First-principles data

Q: What does HSE06 give for empressite (AgTe) (geometry optimized at the r²SCAN+rVV10 level)?
A: The computed electronic band gap is 0.83 eV.
As measured, it has a band gap of 0.73 eV (orthorhombic).